formula  case  functional  remark  lower principal strain of the bottom electrode to fit the film (positive if tensile) [%]  higher principal strain of the bottom electrode to fit the film (positive if tensile) [%]  lower principal strain of the top electrode to fit the film (positive if tensile) [%]  higher principal strain of the top electrode to fit the film (positive if tensile) [%]
shorted capacitor of wurtzite Al0.67Sc0.33N (0001) on Pt(111) and under Ti(0001)  8 cation planes thick, ordered alloy with zigzag chains of the rarer cation, fcc Pt and hcp Ti strained to fit the film, single domain  r²SCAN+rVV10  not checked against measurements  1.3  1.8  -3.7  -3.2